Calculated properties

Within r2SCAN, an O atom (bonded to 2 Ga and 1 Zn; to 1 Ga and 2 Zn without the defect; 1.83 Å from the defect) at an O vacancy holding one H (charge -1; as H on metal; the missing O was bonded to 2 Ga and 1 Zn; nearest metals Zn at 1.8 Å, Ga at 1.8 Å, Ga at 2.4 Å, Ga at 3.0 Å and Ga at 3.2 Å) in gallium zinc oxide (amorphous, 2 Ga per 1 Zn) (remark: such values missed their lab check; a learned potential made the glass; it may ionize in a larger cell; metals trap two of the electrons) is found to have a NQCC C_Q for ¹⁷O of 3.28 MHz and an EFG asymmetry parameter η of 0.63.

Within RPBE//rev-vdW-DF2, the reaction SiH3CH3* → SiH2CH3* + H* on Si-terminated PtSi(011) (axes b < a < c) precovered with 17.7 Pt per nm² (1.58 nm² cell) (remark: not checked against measurements; an adsorbed state may be short-lived; it may split as it lands) is found to have a Δ_rE for separately adsorbed species of -0.87 eV.

the reaction SiH3CH3* → SiH2CH3* + H* on Si-terminated CoSi2(111) precovered with 0.7 iPr-dad per nm² (1.49 nm² cell, iPr-dad: 1,4-diisopropyl-1,4-diazabutadiene) was studied in optB88-vdW//rev-vdW-DF2 (remark: the same calculation in rev-vdW-DF2 missed its lab check on clean surfaces' barriers; any barrier to entering the layer is left out; DFT didn't follow the whole path; an earlier saddle may be higher), where its transition-state energy referenced to the vapour-phase reactant equals -0.23 eV.

Li on Ga's site next to S on O's site in β-Ga2O3 [C2/m] (charge -1, spin 1/2, on the Ga site with 4 O at a mean 1.84 Å and the O site with 3 Ga at a mean 1.91 Å, about Cs symmetry, nucleus: O with 4 Ga at 1.87 to 2.09 Å, 3.03 Å from the atom with the most spin, mean of 2 alike) was studied in r2SCAN on HSE06 geometries (remark: this charge is never the stable one), where its ¹⁷O quadrupole coupling constant equals -2.48 MHz and its Voronoi atomic spin population ρ equals 0.025 electrons.

InAs (space group F-43m) doped with 5.6×10²⁰ cm⁻³ Ti occupying 3.12% of the In sublattice (periodic charge-neutral dopants, lattice of the undoped crystal from vdW-corrected r2SCAN (rVV10), site point group -42m, no spin-orbit coupling) was studied in r2SCAN (remark: not checked against measurements; another form is close in energy, and other methods may prefer it), where its Ti-projected weight of the conduction-band edge equals 0.5 % and its CBM exchange splitting ΔE_ex (minority − majority) equals 0.008 eV.

Within HSE06 on r2SCAN geometries, an O atom (bonded to 4 In and 1 Zn at 2.13 to 2.50 Å) in amorphous In-Zn oxide (In:Zn = 2:1) (defect-free, quenched sample 4) (remark: such values missed their lab check; a learned potential made the glass) is found to have a NQCC C_Q for ¹⁷O of -1.70 MHz.

An In atom (bonded to 5 O at 2.02 to 2.59 Å) in amorphous InGaZnO_x (In/Ga/Zn molar ratio 1/3/2) (pristine, quenched model 6) was studied in HSE06 on r2SCAN geometries (remark: such values missed their lab check, which had only other elements; a learned potential made the glass), where its nuclear quadrupole interaction constant C_Q(¹¹⁵In) equals -252 MHz.

Within r2SCAN+rVV10, layer-doped t-HfO2 (P42/nmc, La cation fraction 6.25%, adjacent cation planes parallel to the polar phase's ac plane filled in succession, charge compensated by vacancies on 1.56% of the O sublattice) (no applied stress or strain, modeled with a Hf30La2O63 cell) (remark: the tetragonal cell is distorted, and is tetragonal only on average) is found to have an average Z*_Born(La) of 4.28 e, an average Z*_Born(Hf) of 5.21 e and an average Z*_Born(O) of -2.62 e.